| crystal | symmetry | case | functional | remark | vacuum work function [eV] | measured |
|---|---|---|---|---|---|---|
| orthorhombic MnAs (manganese arsenide) | Pnma | (001)-oriented surface, 8.9-Å-thick slab | AM05 | - | 4.61 | - |
| cubic Al3Ni(111) slab | Pm-3m | 11.1-Å-thick slab | GGA-PBE | - | 4.07 | - |
| HfPdSi | Pnma | (001) surface, 3.8 Å film | HSE03 | - | 3.60 | - |
| Mo2C | Pbcn | (010) surface, 12.1 Å film | GGA-PBE | - | 4.13 | Mo2C (phase not stated): work function 4.74 eV |
| tetragonal WGeSi(110) slab | I4mm | 9.2-Å-thick slab | GGA-PBEsol | - | 4.48 | - |
| orthorhombic WMo(100) slab | Cmmm | 4.7-Å-thick slab | GGA-PBEsol | - | 4.21 | - |
| cubic NiTi2(111) slab | Fm-3m | 10.0-Å-thick slab | GGA-PBE | - | 2.25 | - |
| TiAl2 | - | film, in (010) orientation,, approx. thickness 12 Å, Ir instead of the outermost Al | GGA-PBEsol | - | 4.21 | - |
| trigonal Sc2VN3(10-10) slab | P-3m1 | 5.2-Å-thick slab | DFT-LDA | - | 3.16 | - |
| Pt6STe5 | Cm | (010) surface, 5.8 Å film | GGA-PBEsol | - | 4.65 | - |
| rhombohedral NaCrSe2(11-20) slab | R-3m | 7.4-Å-thick slab | GGA-PBEsol | - | 4.09 | - |
| L10 PdAu(110) slab | P4/mmm | 8.0-Å-thick slab | DFT-LDA | - | 5.69 | - |
| ZrMo3Se3Te5 | Pm | sheet, 2 layers | PBE+D3(BJ) | doubtful | 5.19 | - |
| orthorhombic TiVSi4(010) slab | Amm2 | 3.5-Å-thick slab | revPBE | - | 4.36 | - |
| TiSi | Cmmm | (010) surface, 12.3 Å film | GGA-PBE | - | 3.59 | - |
| tetragonal MnNiAl2(110) slab | P4/mmm | 3.9-Å-thick slab | GGA-PBE | - | 4.64 | - |